DFT results

compound & case & method & remark & energy change on moving the solute from a substitutional site in bulk MoSi$_{2}$ to the segregation site [eV] \\
\hline
As substituting for Si at the (114)[1-10] symmetric tilt grain boundary in C11b MoSi2 & substituting for Si 2.0 Å from the boundary plane, one solute atom per 0.81 nm² & r2SCAN & not checked against measurements & -0.57 \\